First-principles data

## phosphosilicate glass (PSG) with P:Si = 1:8 (Si32P4O74 model), reaction P=O + H2 → P(H)-OH of one molecule with one P=O bond, for a typical P=O bond of 1.45 Å, d(P–O) = 1.45, 1.57, 1.58, 1.58 Å at the attacked P, doubly bonded O coordinated to 1 P
PBE0-D3(BJ) on r²SCAN+rVV10 geometries results
remark: not checked against measurements; the glass is a bond-switching model
reactant complex energy with respect to the isolated molecule and the empty glass: -0.13 eV